First-principles data

PBE0-D3(BJ) run on gas-phase reaction Ir(MeCp)(C4H6) → Ir(C4H6) + MeCp, C4H6: butadiene finished: shortest Ir–C bond distance to the departing ligand in the reactant = 2.174 Å, r_max(Ir–C), leaving ligand, reactant = 2.242 Å, total Wiberg-Mayer bond order to the dissociating ligand = 1.41, Bader charge of the leaving ligand in the reactant = -0.22 e, vertical electronic dissociation energy (unrelaxed fragments) = 584 kJ mol⁻¹
ωB97M-V//ωB97X-D3(BJ) run on gaseous AuS, name: gold monosulfide finished: ΔE for cation relaxation from the neutral equilibrium structure = 0.00 eV, anion relaxation energy (E_relaxed − E_neutral geometry) = 0.00 eV
HSE run on an O vacancy in amorphous In-Ga oxide (In:Ga = 3:1) (remark: a learned potential made the glass; not checked against measurements; the RPA puts such levels lower in energy; some of its traps are shallow in r2SCAN, and may ionise in a larger cell) finished: standard deviation among samples of the (+2/0) adiabatic transition level, each charge's most stable site = 0.12 eV
harmonic transition-state theory on RPBE//rev-vdW-DF2 run on MoOCl₃* + Zn* → MoOCl₂* + ZnCl* on Mo(110) (remark: only an estimate, as no saddle converged) finished: log₁₀(k_1/s⁻¹), forward step, per site with θ = 1 for each adsorbed reactant, T = 200 °C = 6.3, log₁₀(k_1/s⁻¹), forward step, per site with θ = 1 for each adsorbed reactant, T = 300 °C = 7.4, log₁₀(k_1/s⁻¹), forward step, per site with θ = 1 for each adsorbed reactant, T = 400 °C = 8.2, log10 of the reverse reaction rate per site in s⁻¹ at unit coverages and 300 °C = 6.5
PBEsol+SOC + Landauer transport run on Σ79 (11 1 6)[11-2] symmetric tilt grain boundary in bcc Ta (remark: the same calculation in r2SCAN missed its lab check) finished: RA product = 0.779 fΩ m², average electron reflection coefficient = 58.1 %, areal Landauer conductance = 0.7448 ×10¹⁵ S/m²
PBEsol + Landauer transport run on Σ11(113)[11̄0] symmetric tilt GB in fcc Ag (remark: the same calculation in r2SCAN missed its lab check) finished: RA product = 0.0685 fΩ m², average electron reflection coefficient = 5.62 %, areal Landauer conductance = 0.8206 ×10¹⁵ S/m²
scalar-relativistic r2SCAN run on neutral Mg atom interacting with a neutral Al atom in vacuum, lowest state found, E_int/V_nn, with V_nn the nuclear repulsion energy (remark: not checked against measurements) finished: screening function Φ(R = 2.4 Å) = -0.000175, screening function Φ(R = 2.6 Å) = -0.000552
GGA-PBEsol run on PdAl in P213, antisite disorder, long-range order parameter 0.00, where 1 is ordered and 0 random (remark: the lattice partly rebuilt itself on relaxing; a cell changed shape, which a film might not allow) finished: atomic RMSD from ideal lattice sites = 1.25 Å, largest principal strain against the perfect crystal at equal volume (in any cell, uncertain by up to 2 points) = 18.5 %
r2SCAN+rVV10 run on (benzene)(1,3-cyclohexadiene)ruthenium adsorbed on hydroxylated monoclinic HfO2(-111), with 2.3 terminal OH and 2.3 bridging OH per nm², non-dissociative adsorption, θ = 0.76 nm⁻² (remark: not checked against measurements) finished: electronic adsorption energy ΔE_ads, exothermic negative = -0.95 eV
RPBE run on Si dangling bond (backed by one Ge, one O and one Si) near the interface of HfO₂/SiO₂ on Si₀.₇₅Ge₀.₂₅(001) strained to Si, 0.6 Å into the Si0.75Ge0.25 from interface 1, the upper (001) face of Si0.75Ge0.25 against SiO2, total charge 0, reaction: Si• + H2S → Si-SH + H (remark: one path at one site in one model; the released atom ends up bonded, not free; not checked against measurements) finished: initial-state energy relative to the isolated neutral dangling bond and gas-phase H₂S = 1.71 eV, final-state energy relative to the isolated neutral dangling bond and gas-phase H₂S = 1.61 eV
ωB97M-V//ωB97X-D3(BJ) run on gaseous IrHCl⁻, triplet, anion of: chlorohydridoiridium (remark: the singlet is spin-contaminated, so the true gap is probably about twice this) finished: electronic energy of the singlet state with respect to the triplet state = 0.41 eV
r2SCAN+rVV10 with HSE06 band edges run on In₃AlAs₄ in No. 215, In-site Zr, ordered compound, μ_i set to the pure elements (remark: not checked against measurements) finished: E_form (E_F at midgap) = -0.38 eV, most stable charge state with the Fermi level at midgap = 1 e
ωB97M-V//ωB97X-D3(BJ) run on e + YCl₂I → I + YCl₂+ + 2e (dissociative ionization, gas phase) (remark: not checked against measurements) finished: thermodynamic threshold energy at 0 K = 10.37 eV
rev-vdW-DF2 run on a-SiO₂ with 4.1 surface OH sites per nm², band of the torsion of OH bonded to Si (the higher in wavenumber of 2 such; one mode per cell) at the reacting site after the step O-H* + HfCl4 → O-HfCl3* + HCl, 1.5 nm² supercell (remark: not checked against measurements; one small patch, and a learned potential made the glass; the product may have lower forms; less sure, as it couples to atoms that were held) finished: IR intensity per cell with the field normal to the surface = 27 km/mol
DD-r2SCAN run on HZO in No. 7, missing Zr atom, net spin moment: 1 μB for charge -3, 0 μB for charge -4, metastable defect configuration for charge -4 (remark: one charge is never the lowest (negative U); the host also self-traps holes; such barriers missed their lab check, and real ones can be far lower) finished: Marcus barrier for valence-band hole capture by the -4 charge state = 0.06 eV
r2SCAN+rVV10 run on Hf₀.₅Zr₀.₅O₂:Ga (6.25 cat%) in the monoclinic P21/c phase with compensating V_O on 1.56% of sites, in-plane cell vectors of the polar phase's (001) plane scaled by +1% biaxial strain, own orientation of lowest energy, one special quasi-random Hf₁₅Zr₁₅Ga₂O₆₃ cell finished: effective coordination of Ga atoms = 5.2, average bond length l_av of Ga = 1.979 Å, effective coordination of Hf atoms = 6.6, average bond length l_av of Hf = 2.117 Å, effective coordination of Zr atoms = 6.5, average bond length l_av of Zr = 2.123 Å
scalar-relativistic PBE0 run on neutral Na atom interacting with a neutral S atom in vacuum, energies in the center-of-mass system, collision at zero impact parameter, lowest state found (remark: not checked against measurements) finished: turning-point distance for a collision energy of 1 eV = 1.743 Å, turning-point distance for a collision energy of 3 eV = 1.623 Å, turning-point distance for a collision energy of 10 eV = 1.384 Å, turning-point distance for a collision energy of 30 eV = 1.084 Å, turning-point distance for a collision energy of 100 eV = 0.798 Å, turning-point distance for a collision energy of 300 eV = 0.590 Å
HSE06 on r2SCAN geometries run on amorphous InGaZnO4 of low density (4.75 g/cm³), In atom (bonded to 5 O at 2.09 to 2.13 Å), defect-free, quenched sample 3 (remark: such values missed their lab check, which had only other elements; a learned potential made the glass) finished: C_Q(¹¹⁵In) = 188 MHz
r2SCAN-D4//ωB97X-D3(BJ) run on gas-phase reaction HfCpCl3 + Si(OH)(OSiH3)3 → Hf(OSi(OSiH3)3)CpCl2 + HCl, second reactant: a molecular model of a lone silanol; surface modeled: silica (remark: not checked against measurements) finished: 298 K reaction enthalpy = -6.0 kJ mol⁻¹
GGA-PBEsol run on anatase TiO2 with 1 Hf for Ti in 8 formula units, (001) film at -2% biaxial strain, space group P-42m, the ideal anatase cell's axes a ≤ b (remark: the same calculation in PBEsol on the r2SCAN+rVV10 structure missed its lab check; its symmetry isn't settled) finished: electronic contribution to the permittivity along a = 6.42, electronic dielectric constant ε_∞ along b = 6.42, c-axis electronic dielectric constant = 5.78
r2SCAN+rVV10 run on porous organosilicate glass (SiCOH) with two methyl groups to three Si (modelled as Si27C18O45H54), one Kr atom, at one cell's bottleneck, centred 2.56 Å from the nearest atom of the undisturbed glass, closest contact Kr to H 2.92 Å (remark: the glass is a bond-switching model) finished: jump length across the barrier = 6.0 Å, Δr_max of the glass atoms (initial to final state of the jump) = 0.1 Å, barrier height of that single hop above the higher of its two minima, at coarser numerical settings = 0.06 eV, saddle-point energy of that single hop relative to its lower-energy endpoint (lower-precision settings) = 0.14 eV
r2SCAN+rVV10 run on planar-constrained hexagonal h-Al₀.₆₇Sc₀.₃₃N doped with Ti on 12.5% of cation sites and charge-balanced by 4.17% cation vacancies, cell and ions relaxed to zero stress, single Al₂₄Sc₁₆Ti₆N₄₈ SQS cell (remark: not checked against measurements) finished: energy relative to the wurtzite phase = 12.1 meV per formula unit
r2SCAN on HSE06 geometries run on β-silicon nitride, N-site As, charge -3, spin 1/2, on the N site with 3 Si at a mean 1.74 Å, about C1 symmetry, nucleus: Si with 4 N at 1.75 to 1.79 Å, 2.63 Å from the atom with the most spin (remark: this charge is never the stable one) finished: net spin within the atom's Voronoi cell = 0.033 electrons
rev-vdW-DF2 run on Mo(CO)₆ adsorbed on the Si-terminated (112) surface of tetragonal MoSi₂ (remark: some starts fell apart, so it may be short-lived) finished: ΔZPVE on adsorption = 0 eV, sum of net atomic Bader charges over the adsorbate = -2.13 e, ΔWF on adsorption, 1.65 nm² per adsorbate = 0.33 eV, top harmonic vibrational frequency of the adsorbed species = 2052 cm⁻¹